DFT results

compound; symmetry; system; functional; remark; result; measured
CuAg₃; P6₃/mmc; -; EAM (force field); -; energy of mixing from Ag and Cu in the P63/mmc structure 83.51 meV/atom; -
SrPbSe₂ (110) surface; P4/mmm; 12.3 Å thick film; DFT-LDA; doubtful: it includes the strain energy of another functional's geometry; surface energy 0.30 J/m2; -
MgZn5Sc3As6; R3; -; DFT (PBEsol); -; volume 18.8 Å³/atom; -
AgInSe₂; R-3m; substitutional zinc on the indium site, 1 out of 7; sX-LDA; -; density of states within about 0.4 eV of the Fermi level 0.342 states/eV per atom; -
Pt₂Ni₃; R-3m; -; PBEsol+DMFT; -; "largest lasting moment of a d shell in the paramagnet 0.472 μB; largest instantaneous moment of a d shell 1.059 μB"; -
CoAg; R-3m; -; BEEF-vdW; -; "density of states within about 0.4 eV of the Fermi level 1.020 states/eV per atom; spin polarisation near the Fermi level -73.36 %; largest spin moment on one atom 1.743 μB"; -
Ti₂CO (110) surface; I4₁/amd; 6.0 Å thick film; PBEsol+DMFT; -; "largest lasting moment of a d shell in the paramagnet 0.204 μB; largest instantaneous moment of a d shell 1.550 μB; mass enhancement of the quasiparticles 1.242"; -
La2O3-type U₂N₃ (10-11) surface; -; 8.3 Å thick film; DFT-LDA; -; "density of states within about 0.2 eV of the Fermi level 1.673 states/eV per atom; spin polarisation near the Fermi level 61.79 %; largest spin moment on one atom 1.591 μB"; -
Mg₂BrI₃; Pm; 2D sheet, thickness of 3 layers; HSEsol; doubtful; mean electron mass 0.31 m_e; -
Cu₂HfSe₃; P-1; substitutional phosphorus on the selenium site (next to 3 Cu and 3 Hf), 1 out of 12; DFT (r2SCAN); -; "calculated widest gap near the Fermi level 0.443 eV; calculated gap between filled and empty levels 0.000 eV"; -
Y₂IrGe; -; (010) thin film, about 8 Å thick, orientation given in the ordered crystal's axes, with rhodium in place of the outermost iridium; hybrid DFT (HSE06); -; work function 3.52 eV; -
Hf₃Zn₂ (101) surface; P4/mmm; 9.5 Å thick film; hybrid DFT (HSE06); -; density of states within about 0.2 eV of the Fermi level 0.574 states/eV per atom; -
Y₂Ir₄GaGe₃; P-4m2; -; hybrid DFT (HSE06); -; density of states within about 0.4 eV of the Fermi level 0.425 states/eV per atom; -
ZnSe; R3m; (11-20) surface, 9.9 Å film; DFT (PBEsol); -; calculated smallest direct gap 1.939 eV; bulk ZnSe (F-43m): band gap 2.69 eV (direct)
Pb8SSe6Te; Cmmm; Cl substituting for Se (site 2 of 2), 1 in 12; DFT (PBEsol); -; substitution energy -0.32 eV; -
GaAl₂B₂N₅ (010) surface; Imm2; 14.3 Å thick film; hybrid DFT (HSE06); -; ionization energy 4.76 eV; -
Sc₅PdGa₄ (110) surface; P4/mmm; 9.4 Å thick film; DFT (r2SCAN); -; density of states within about 0.2 eV of the Fermi level 0.748 states/eV per atom; -
Ni₂GeO₄; I4₁/amd; substitutional indium on the germanium site, 1 out of 4; hybrid DFT (HSE06); -; "calculated widest gap near the Fermi level 2.322 eV; calculated gap between filled and empty levels 0.000 eV; net spin moment of the cell 15 μB; largest spin moment on one atom 1.704 μB"; -
tetra-auricupride (AuCu); -; substitutional silicon on the gold site, 1 out of 16; DFT-LDA; doubtful: it includes the strain energy of another functional's geometry; substitution energy -0.08 eV; -
HfIrRhSn; I-4m2; -; vdW-DF3-opt1; doubtful: the average over energy may be far from the value at the Fermi level itself, and can even change the other way; density of states within about 0.4 eV of the Fermi level 0.515 states/eV per atom; -
L21 MnRh₂Al (110) surface; -; 8.4 Å thick film; hybrid DFT (HSE06); -; calculated band gap 0.00 eV; -
WCrB; Pnma; -; r2SCAN+rVV10; -; calculated band gap 0.00 eV; -
EuFCl; P4/nmm; (100) surface, 6.0 Å film; DFT (PBEsol); -; largest spin moment on one atom 6.834 μB; -
Zn₅S₃Te₂; R3m; substitutional phosphorus on the sulfur site (site 3 of 3), 1 out of 12; r2SCAN+D3(BJ); -; "calculated widest gap near the Fermi level 1.065 eV; calculated gap between filled and empty levels 0.000 eV"; -